Computed values

At the HSE06 level, a neutral Se vacancy in Al2SSe2 in Imm2 (45-atom cell) shows an average outward movement of the atoms coordinating the defect site of -0.331 angstrom and a max. displacement of host atoms of 0.532 angstrom. According to r²SCAN+rVV10, a substitutional vanadium impurity at the silicon site in copper(II) metasilicate (CuSiO3) in Pmma (sublattice concentration 1/8) (remark: not the ground state; doubtful) has a total spin magnetic moment of the cell of 7 Bohr magnetons and a max. atomic spin moment m_s of 0.722 Bohr magnetons. According to PET-MAD-S 1.6 (machine-learned potential), ordered Cd0.2Hg0.8S in Cm has an arithmetic mean of the Voigt and Reuss shear moduli of 12.00 GPa, an isotropic Young's modulus in the Voigt–Reuss–Hill (VRH) scheme of 33.56 GPa, a Voigt-Reuss-Hill Poisson ratio ν_VRH of 0.398, a v_L (polycrystal) of 3.214 km s⁻¹, a speed of sound (shear waves, polycrystal) of 1.322 km s⁻¹ and an elastic-constant Debye temperature T_D of 150.4 K. According to MACE-MPA-0 (machine-learned potential), the neutral rubidium vacancy (VRb) in RbHg2InTe4 in I222 (32-atom host supercell, chemical potentials taken from the elemental phases) has an E_f of 2.6 eV. According to HSE06, ordered ZnGa1.5Al1.5 in Immm (remark: doubtful) has a density of states within about 0.2 eV of the Fermi energy of 0.287 states/eV per atom. According to HSE06, the neutral oxygen vacancy (Vac_O) (site 3 of 5) in Ca2VMnO7 in Cm (33-atom host supercell, chemical potentials taken from the elemental phases) has an E_f of 0.9 eV. According to HSE06, a substitutional cadmium impurity at the palladium site (CdPd) in Pd4Ag3Cu in C2/m (sublattice concentration 1/16) has a density of states within about 0.4 eV of the Fermi energy of 0.294 states/eV per atom. At the r2SCAN level, Y3ScBiTe3 in Amm2 shows a density of states within about 0.4 eV of the Fermi energy of 0.564 states/eV per atom, an arithmetic mean of the Voigt and Reuss shear moduli of 30.89 GPa, an isotropic Young's modulus in the Voigt–Reuss–Hill (VRH) scheme of 79.71 GPa, an enthalpy of mixing ΔH_mix from the Cmmm end members Sc4BiTe3 and Y4BiTe3 of 6.791 meV atom⁻¹, a Voigt-Reuss-Hill Poisson ratio ν_VRH of 0.290 and a v_L (polycrystal) of 4.016 km s⁻¹.